First-principles data

At the HISS level, a regular Si-Si bond with added H near the interface of SiO2 on relaxed Si0.25Ge0.75(001) (0.7 Å into the Si0.25Ge0.75 from interface 2) (remark: one site in one model; a metastable level in HSE06; the same calculation in HSE06 missed its lab check) shows an ε(+1/0) − E_VBM, Si0.25Ge0.75 of 0.59 eV.

According to rev-vdW-DF2//r2SCAN+rVV10, the etch step (*Si)2(*SiCl)SiCl + Cl(g) → (*Si)(*SiCl)SiCl2 + *Si• (Cl• breaking the Si-Si back bond; biaxially strained by -2%) on Si(100)-(2×1) surface with every surface dimer terminated by one Cl per atom (lateral cell area of 1.14 nm²) (remark: not checked against measurements; its electronic state is in doubt; the radical is already chemically bound; without the halogen atom's spin-orbit coupling) has an adsorption energy before reaction (negative if bound) of -1.56 eV.

At the HSE level, F on O's site next to Ti on Hf's site in HfO2 (Pca21) (charge 0, spin 1/2, on the O site with 3 Hf at a mean 2.10 Å, about C1 symmetry, nucleus: O with 1 Ti at 2.10 Å and 3 Hf at 2.12 to 2.23 Å, 2.1 Å from the atom with the most spin) (remark: the electron may be partly the host's own) shows an isotropic ¹⁷O hyperfine constant A_iso of 2.78 MHz, an electron–nuclear dipolar coupling constant T for ¹⁷O (A∥ = A_iso + 2T) of -2.17 MHz, a ¹⁷O quadrupole coupling constant of -1.02 MHz, an asymmetry of the EFG tensor of 0.41, a Voronoi atomic spin population ρ of 0.016 electrons and a p-projected spin magnetization within the atom's PAW sphere of 0.002 electrons.

At the DD-PBE0 on HSE06 geometries level, P on In's site next to P on In's site in zinc-blende InP (F-43m) (charge +1, spin 1/2, about C1 symmetry, nucleus: P with 4 In at 2.56 to 2.59 Å, 4.21 Å from the atom with the most spin) (remark: this charge is never the stable one; the isotropic part lacks core polarization) shows an isotropic component of the phosphorus-31 hyperfine tensor of 97.7 MHz and a ³¹P dipolar HFC A_dip (A∥ = A_iso + 2A_dip) of 7.81 MHz.

At the detailed balance with unit sticking on optB88-vdW//rev-vdW-DF2 level, HfI3 adsorbed on Hf/N-terminated HfN(100) (remark: the same calculation in rev-vdW-DF2 missed its lab check on binding energies) shows a log10(k_des/s⁻¹) at 200 °C of -31.1, a log10(k_des/s⁻¹) at 300 °C of -22.6 and a log10(k_des/s⁻¹) at 400 °C of -16.6.

According to r2SCAN+rVV10, the etch step *InCl + HCl(g) → *InCl-Cl + H (on 1 O) (HCl splitting its H-Cl bond; once the site has reacted with 1 HCl) on bare (111) surface of cubic bixbyite In2O3 (periodic slab with a lateral area of 1.78 nm²) (remark: not checked against measurements; other bonds change too; the product isn't quite the equation's) has a relative energy of the product (separated reactants = 0) of -1.29 eV.

According to LC-ωPBE-D3(BJ)/SMD//B3LYP-D4, aqueous Si-O scission with HF as the etching species (SiH2(GeH3)-OH cluster for SiGe) (3 additional explicit H₂O, etchant at 1 mol L⁻¹, associative reaction path) (remark: this method missed its lab check; the change with temperature is unreliable) has a log10 of the per-bond transition state theory rate in s⁻¹ at 80 °C in 1 M etchant of 2.9.

At the PBEsol on r2SCAN geometries level, Bi substituting for Nb in NbAl3 (I4/mmm) (remark: not checked against measurements) shows a solution energy of Bi relative to bulk Bi and bulk Nb of 5.47 eV.

According to rev-vdW-DF2 with spin-orbit coupling, the ML SnSe2/ML Al2Se3 vdW heterostructure (Al2Se3 in the polar α-In2Se3 phase) ((1×1) on (1×1), polar sheet strained to be commensurate, its out-of-plane polarisation away from the SnSe2 stacked on its six-fold coordinated side) (remark: not checked against measurements) has a valence band maximum of SnSe2 relative to the vacuum level below the polar layer of -4.339 eV, a conduction band discontinuity, E_c(SnSe2) − E_c(polar layer) of -0.163 eV and a conduction band minimum of SnSe2 relative to the vacuum level below the polar layer of -3.662 eV.

According to RPBE//r2SCAN+rVV10, the reaction OH(surface) + HBr(g) → Br(surface) + H2O(g) on β-Si3N4(0001) terminated by 6.0 OH and 6.0 NH per nm², after substitution of 0.7 OH per nm² by Br (lateral cell area of 1.50 nm²) (remark: not checked against measurements; the starting surface has a lower form) has a mean reaction energy between zero coverage and this coverage of 0.39 eV.

According to HISS, an As vacancy with added H near the interface of Al2O3 on Ga-terminated GaAs(001) (1.7 Å into the GaAs from interface 1, the upper cation-terminated (001) face of GaAs against Al2O3) (remark: one site in one model; one charge is only metastable; the glass itself may hold the carrier; the passivant doesn't stay bonded at the defect; includes a wider rearrangement of the stack; its depth differs with its charge; the same calculation in HSE06 missed its lab check) has an ε(0/-1) − E_VBM, GaAs of 2.50 eV.

At the LAK on r2SCAN geometries level, a Ga atom (neighbours O at 1.81, 1.87 and 1.88 Å; H at 1.62 Å; nearest metal Ga at 3.09 Å; 1.62 Å from the defect) at an O vacancy holding two H (charge +2; as one H on metal and a hydroxyl; the missing O was bonded to 1 In and 2 Ga; nearest metals Ga at 1.8 Å, Ga at 1.9 Å, In at 2.5 Å, Ga at 3.2 Å and Ga at 3.6 Å) in amorphous In-Ga-O with In:Ga = 1:5 (remark: such values missed their lab check; a learned potential made the glass) shows a C_Q(⁷¹Ga) of 14.5 MHz and an asymmetry η_Q of the quadrupole coupling tensor of 0.88.

According to HSE, N on the Si site near the interface of SiO2 on Si(001) (2.9 Å on the Si side of interface 2, site bonded to 4 Si atoms) (remark: one site in one model) has an integrated spin density in charge state 0 of 1 μB, a N–Si bond length, the shortest bond of the N atom, in charge state 0 of 1.822 Å, a net atomic charge on the N atom from IAO population analysis, charge state 0 of -0.96 e and a highest Hirshfeld atomic spin density, on Si, q = 0 of 0.50 μB.

According to GGA-PBEsol, La on Ti's site in a stack of amorphous Al2O3 between TiN(001) electrodes with 5.2 more O per nm² (N = 8.6×10¹³ cm⁻², 1.4 Å from the electrode's outermost plane at interface 1, site with 5 N and 1 O bonds) (remark: one site in one model; the defect moves or rebonds away from this site) has a Q_Bader(La) of 2.01 e.

According to r²SCAN, the C–N complex (C_Si–N_C) in 4H-SiC (4H polytype, charge 0, Cs symmetry, local vibrational mode: the 3rd highest of 3, mostly of atoms other than the defect's C and N, in a phonon gap) has a proportion of the vibrational mode's kinetic energy localised on the carbon neighbour with the greater share among the 2 at 1.57 Å from the defect's carbon of 0.26, a fractional contribution to the mode kinetic energy from the lesser contributor of 2 carbon atoms 1.57 Å from the defect's carbon of 0.24 and a proportion of the vibrational mode's kinetic energy localised on one carbon atom 1.58 Å from the defect's carbon of 0.16.

At the RPBE//rev-vdW-DF2 level, the reaction Ni(CH2CHCH2)(Cp)* → Ni(cyclo[CCHCHCHCH])(CH2CHCH2)* + H* on Ni/Si-terminated NiSi(111) precovered with 5.2 Cl per nm² (1.16 nm² cell) (remark: the layer rearranges into a higher form than its reference, and a lower one may exist; the search may have missed a lower arrangement of the layer; the reactant is unbound in this method, so this means little) shows an activation barrier relative to the adsorbed reactant of 1.71 eV.

According to RPBE, migration of ruthenium in the plane of the coincidence interface between Cu(111) and the Ti-terminated (111) face of TiN (4:3 lattice match, 30° rotation, strains of -2.4% and -2.4% in TiN) (remark: the same calculation in r2SCAN missed its lab check; an idealized interface) has a Ru_Cu–V_Cu pair migration barrier along [-101] of 0.67 eV and a Ru_Cu–V_Cu pair migration barrier along [1-21] of 0.67 eV.

According to r2SCAN + T-matrix and Boltzmann transport, Si at an interstitial site in GaN (charge state +2, free-carrier scattering neglected, defect concentration 1 × 10²⁰ cm⁻³) (remark: this method missed its lab check on dopants that give free carriers; the defect's scattering is probably a little low; its structure depends on the supercell's size) has a mean phonon-defect scattering rate at 1 THz (force-constant perturbation only) of 0.11 ns⁻¹, a mean phonon-defect scattering rate at 1.5 THz (force-constant perturbation only) of 0.66 ns⁻¹, a mean phonon-defect scattering rate at 2 THz (force-constant perturbation only) of 2.6 ns⁻¹, a mean phonon-defect scattering rate at 3 THz (force-constant perturbation only) of 62 ns⁻¹, a mean phonon-defect scattering rate at 4 THz (force-constant perturbation only) of 100 ns⁻¹ and a mean phonon-defect scattering rate at 6 THz (force-constant perturbation only) of 120 ns⁻¹.

At the r²SCAN level, an O atom (bonded to 2 Ga and 1 Zn; 3.56 Å from the defect) at interstitial H (charge +1; as a hydroxyl; nearest metals Ga at 2.4 Å, Zn at 2.6 Å, In at 3.0 Å, Ga at 3.1 Å and Zn at 3.3 Å) in amorphous mixed oxide of indium, gallium and zinc in the atomic proportions 1:3:2 (remark: not checked against measurements; a learned potential made the glass; without the cell's charged background, about 0.2 eV higher per unit of positive charge; with the core hole its sign may differ) shows an initial-state oxygen 1s core-electron binding energy minus its mean value in the film without defects of 0.41 eV and an O 1s binding energy shift without final-state effects, relative to the same atom in the absence of the defect of 0.04 eV.

According to r²SCAN, an O atom (bonded to 1 In, 1 Ga and 1 Zn; 2.55 Å from the defect) at an O vacancy (charge 0; the missing O was bonded to 1 In, 1 Ga and 1 Zn; nearest metals Ga at 1.5 Å, In at 1.8 Å, Zn at 2.5 Å, Ga at 3.3 Å and Ga at 3.5 Å) in amorphous mixed oxide of indium, gallium and zinc in the atomic proportions 1:4:1 (remark: not checked against measurements; a learned potential made the glass; with the core hole its sign may differ) has an initial-state oxygen 1s core-electron binding energy minus its mean value in the film without defects of -0.33 eV and an O 1s binding energy shift without final-state effects, relative to the same atom in the absence of the defect of 0.10 eV.

At the HSE06 ΔSCF on r2SCAN+rVV10 geometries level, a C atom (in C9H17N2O3Zr; bonded to H, 2 C and Zr; C-C 1.42 to 1.49 Å, C-Zr 2.43 Å; one of 2 alike) of the adsorbed product of the step O-Zr(C5H5)(NMe2)2* + O3 → O-Zr(NMe2)2(C5H5O3)* (earlier: ZrCp(NMe2)3 binds at O-H and loses NMe2 as HNMe2) on α-cristobalite SiO2 (101) with silanol number α_OH = 4.9 nm⁻² (single silanols) (coverage = 0.61/nm2) (remark: its lab check passed, but had no case like this; the product may have lower forms) shows a C 1s core-level binding energy (CLBE, from the surface's pre-adsorption vacuum level, aligned to one measured peak) of 289.91 eV.

At the HSE level, zinc substituting for hafnium near the interface of amorphous HfO2 on amorphous In3GaZn2O8 (0.9 Å from interface 2 into the amorphous HfO2 layer, 8 O neighbours, Fermi level at the valence-band maximum of amorphous In3GaZn2O8, elemental references hcp Zn and hcp Hf) (remark: one site in one model; includes a wider rearrangement of the stack; a hybrid's energy for a metal is a doubtful reference; not checked against measurements) shows a formation energy of the defect with charge q = +1 of 8.22 eV and a formation energy of the defect with charge q = 0 of 9.04 eV.

According to rev-vdW-DF2, the reaction Ir(C2H4)2(Cp)* + O* → Ir(cyclo[CCHCHCHCH])(C2H4)2* + OH* on Ir(211) precovered with 7.7 O per nm² (simulation cell of 1.82 nm² in the surface plane) (remark: the barrier may be too high, as the path starts above the reactants' lowest state) has a d_TS(C-H), breaking bond of 1.37 Å, a H···O distance in the TS geometry (bond making) of 1.25 Å, a magnitude of the imaginary vibrational wavenumber at the saddle point, slab kept rigid of 1300 cm-1, a Bader charge on the adsorbate in the transition state (net) of 0.05 e and a zero-point energy correction to the forward activation energy of -0.15 eV.

According to PBEsol on HSE06 geometries, Hf on La's site next to interstitial O in hexagonal La2O3 (P-3m1) (charge 0, spin 1/2, about Cs symmetry, nucleus: Hf with 5 O at 2.00 to 2.11 Å, part of the defect, 3.32 Å from the atom with the most spin) (remark: this charge is never the stable one; the isotropic part lacks core polarization) has a ¹⁷⁷Hf Fermi contact hyperfine interaction of -6.70 MHz and a ¹⁷⁷Hf anisotropic hyperfine parameter b (A∥ = a + 2b) of 2.06 MHz.

At the r²SCAN level, Pd substituting for Al in ordered Ga0.25Al0.75P (P-43m) (ordered phase of the alloy) (remark: this charge state isn't settled) shows a Bader charge of the Pd atom in charge state +1 of 0.01 e, a Bader charge of the Pd atom in charge state 0 of 0.04 e and a Bader charge of the Pd atom in charge state -1 of -0.02 e.

According to r2SCAN+rVV10, the short-circuited TiN(111)/Pca2_1-Hf0.5Zr0.5O2(001)/TiN(111) heterostructure with each electrode terminated by its Ti plane (ordered alloy slab spanning 8 cation planes, NaCl-structure TiN constrained to the film's in-plane lattice, one domain, abrupt interfaces, 1/2 extra oxygen per outermost cation at the top interface, P referenced to cubic fluorite and pointing away from that interface) (remark: not checked against measurements; the film became distorted at an interface; the reference film became distorted at an interface) has an electron barrier shift ΔΦ_e at the upper interface (nonstoichiometric minus stoichiometric) of -0.17 eV.

According to rev-vdW-DF2//r2SCAN+rVV10, the reaction Be (adatom) + Ga (top layer) → Be (top layer) + Ga (adatom) (an adatom's exchange into the top layer) on bare GaP(110) surface (1.25 nm² slab cell) (remark: not checked against measurements) has a ΔE_rxn of -1.36 eV.

According to r²SCAN, Be substituting for W in WO3 (P2_1/c) (remark: this charge state isn't settled) has a m_loc(Be), q = +1, PAW-sphere projection of 0.00 μB.

At the r2SCAN ΔSCF level, an O atom (of a hydroxyl; neighbours Ga at 2.00 Å (which has 6 O), In at 2.14 Å (6 O); H at 0.979 Å; 0.98 Å from the defect) at interstitial H (charge +1; as a hydroxyl; nearest metals Ga at 2.5 Å, In at 2.5 Å, Ga at 2.7 Å, In at 2.7 Å and Ga at 3.0 Å) in amorphous In-Ga oxide (In:Ga = 3:1) (remark: a learned potential made the glass; includes a lasting rearrangement of the glass; without the cell's charged background, about 0.2 eV higher per unit of positive charge) shows an O 1s BE shift vs. mean O BE of the defect-free film of 1.36 eV.

At the HSE06 on r2SCAN+rVV10 geometries level, wurtzite ZnS with Cd on 25% of the cation sites (stress-free, one quasi-random Zn36Cd12S48 cell, lowest unconstrained path found for polarization reversal in 48 formula units) shows a calculated electronic band gap (at the transition state) of 3.05 eV.

According to RPBE, interstitial F in Co (P63/mmc) (ferromagnetic, another low site, F next to 4 Co, 1.49 Å from the nearest ideal Co site) (remark: rough, from a coarse k-mesh) has a relaxation volume ΔV_rel of 16.3 Å^3.

At the detailed balance with unit sticking on RPBE//rev-vdW-DF2 level, CHCCHCCF2 on the Al/Cu-terminated (101) facet of the θ phase of CuAl2 (remark: the same calculation in rev-vdW-DF2 missed its lab check on binding energies) shows a log10(k_des/s⁻¹) at 200 °C of 1.4, a log10(k_des/s⁻¹) at 300 °C of 4.7 and a log10(k_des/s⁻¹) at 400 °C of 6.9.